{"formula": "MoP", "sg": "Cmcm, #63", "xc": "PBEsol+DMFT", "maximum long-time d-shell magnetic moment in the paramagnetic phase [Bohr magnetons]": 0.118, "instantaneous d-shell moment (maximum over sites) [Bohr magnetons]": 1.736, "quasi-particle mass in units of the bare band mass": 1.102}